formula & space group & method & remark & mixing energy relative to PbIn2O4 and PbGa2O4 in the Fd-3m structure [meV per atom] \\
\hline
ordered PbIn0.5Ga1.5O4 & R-3m, no. 166 & SCAN & doubtful: it includes the strain energy of another functional's geometry & -17.98 \\